| compound | symmetry | system | functional | net spin on all the Ag atoms [electrons] | net spin on all the Ga atoms [electrons] | net spin on all the N atoms [electrons] |
|---|---|---|---|---|---|---|
| wurtzite GaN | P63mc | interstitial Ag, charge +2, spin 1/2, about Cs symmetry | r²SCAN on HSE06 geometries | 0.12 | -0.01 | 0.89 |